First-principles data

compound; case; method; remark; result
oxidative attack of H2O2 in water on the Si–Si bond of Si(OH)2-Si at a (100)-type edge of the hydrogen-terminated Si10 cage model of silicon; 3 more waters included explicitly, 1 mol dm⁻³ etchant, oxidation proceeds stepwise; r2SCAN-D4/SMD//B3LYP-D4; "this method missed its lab check; the change with temperature is unreliable"; log10 of the Eyring rate per bond in s⁻¹ (80 °C, 1 mol/L of etchant) 3.2
rupture of the Si–N linkage upon OH⁻ attack on Si(NHSiH3)2(NH2)–NH2 (a molecular model of silicon nitride) in aqueous media; extra explicit waters: 3, etchant: 1 M, mechanism: associative; DLPNO-CCSD(T)/CBS//B3LYP-D4 plus ωB97M-V/SMD solvation; "this method missed its lab check; the change with temperature is unreliable; ωB97M-V's Si-N barriers are far below those from measured etch rates"; log10 of the Eyring rate per bond in s⁻¹ (80 °C, 1 mol/L of etchant) 1.5
Ge–Ge bond cleavage by water in the Ge cluster model Ge(GeH3)F2-GeH3 in the aqueous phase; in neat water with 3 additional explicit waters, direct route without adduct formation; PBE0-D3(BJ)/SMD//B3LYP-D4; "this method missed its lab check; the change with temperature is unreliable; ωB97M-V's barriers for Ge and SiGe are far above those from measured etch rates"; "log10 of the Eyring rate per bond in s⁻¹ (80 °C, in pure water) -9.3; log10 of the Eyring rate per bond in s⁻¹ (160 °C, in pure water) -6.7"
aqueous cleavage of the Si-Cl bond of Si(OSiH3)(OH)2-Cl (a cluster model of SiO2 with leftover Cl) by HF; extra explicit waters: 3, etchant: 1 M, mechanism: associative; DLPNO-CCSD(T)/CBS//B3LYP-D4 plus ωB97M-V/SMD solvation; "this method missed its lab check; the change with temperature is unreliable"; log10 of the Eyring rate per bond in s⁻¹ (80 °C, 1 mol/L of etchant) 3.3
the aqueous cleavage of the Si-O bond of Si(OH)3-OHf(OH)3 (a cluster model of a silicate of Hf) by HF; 3 further explicit waters, etchant at 1 mol/L, associative path; ωB97M-V/C-PCM//B3LYP-D4; "this method missed its lab check; the change with temperature is unreliable; the metal has fewer neighbors than in many solids, so may react far more easily than its film; the metal may hold too few waters; forms with a further bridge, which can be much lower, were left out"; log10 of the Eyring rate per bond in s⁻¹ (80 °C, 1 mol/L of etchant) 4.3
the aqueous cleavage of the Si-O bond of SiF3-OGe(OH)3 (a cluster model of SiGe's oxide) by water (helped by H3PO4); 3 further explicit waters, etchant at 1 mol/L, associative path; r2SCAN-D4/SMD//B3LYP-D4; "this method missed its lab check; the change with temperature is unreliable"; "log10 of the Eyring rate per bond in s⁻¹ (80 °C, 1 mol/L of etchant) 5.7; log10 of the Eyring rate per bond in s⁻¹ (160 °C, 1 mol/L of etchant) 4.8"
neutral Sn–O bond hydrolysis in Sn(OH)3–OSn(OH)3 (SnO2 cluster model) in water; no further explicit waters, etchant at 1 mol/L, hydrolysis; LC-ωPBE-D3(BJ)/SMD//B3LYP-D4; "this method missed its lab check; the change with temperature is unreliable; the metal has fewer neighbors than in many solids, so may react far more easily than its film; the metal may hold too few waters; ωB97M-V's barriers on metals are below measured ones; forms with a further bridge, which can be much lower, were left out"; "log10 of the Eyring rate per bond in s⁻¹ (80 °C, in pure water) 7.1; log10 of the Eyring rate per bond in s⁻¹ (160 °C, in pure water) 7.9"
the aqueous cleavage of the Si-Sb bond of SiH2(OH)-SbH2 (a cluster model of antimony-doped silicon) by HF; 3 further explicit waters, etchant at 1 mol/L, associative path; LC-ωPBE-D3(BJ)/SMD//B3LYP-D4; "this method missed its lab check; the change with temperature is unreliable"; log10 of the Eyring rate per bond in s⁻¹ (80 °C, 1 mol/L of etchant) 3.5
aqueous cleavage of the Si-N bond of Si(SiH3)(NH2)2-NHSiH3 (a cluster model of silicon-rich nitride) by HF2⁻; extra explicit waters: 3, etchant: 1 M, mechanism: associative; ωB97M-V/C-PCM//B3LYP-D4; "this method missed its lab check; the change with temperature is unreliable; probably overstates the barrier, as another protonated group would leave first; ωB97M-V's Si-N barriers are far below those from measured etch rates"; log10 of the Eyring rate per bond in s⁻¹ (80 °C, 1 mol/L of etchant) 3.4
cleavage of the Si–O bond by aqueous H2PO4⁻ in the Si(OH)F2-OSiH3 cluster model of SiO2; extra explicit waters: 3, etchant: 1 M, mechanism: associative; r2SCAN-D4/SMD//B3LYP-D4; "this method missed its lab check; the change with temperature is unreliable"; "log10 of the Eyring rate per bond in s⁻¹ (80 °C, 1 mol/L of etchant) 7.4; log10 of the Eyring rate per bond in s⁻¹ (160 °C, 1 mol/L of etchant) 6.6"
Si–C bond-breaking reaction of SiF3-CH2SiH3 (a cluster modeling SiC or SiCO) with HF2⁻ in water; extra explicit waters: 3, etchant: 1 M, mechanism: associative; DLPNO-CCSD(T)/CBS//B3LYP-D4 plus ωB97M-V/SMD solvation; "this method missed its lab check; the change with temperature is unreliable"; log10 of the Eyring rate per bond in s⁻¹ (80 °C, 1 mol/L of etchant) -6.4
wet-etch step in which aqueous HF2⁻ breaks the SiH-Si bond at a Si(111)-like corner of the H-capped Si10 cage; extra explicit waters: 3, etchant: 1 M, mechanism: associative; PBE0-D3(BJ)/SMD//B3LYP-D4; "this method missed its lab check; the change with temperature is unreliable; a lower path may exist"; log10 of the Eyring rate per bond in s⁻¹ (80 °C, 1 mol/L of etchant) -7.4